Calculated properties

[rev-vdW-DF2] O₂ adsorbed on a (211) rhodium surface already carrying 1.7 ethylcyclopentadienyl ligands per square nanometer, periodic surface cell of 1.78 square nanometres (remark: this method missed its lab check on clean surfaces; it may split as it lands): binding energy to the surface (negative if bound) = -2.34 eV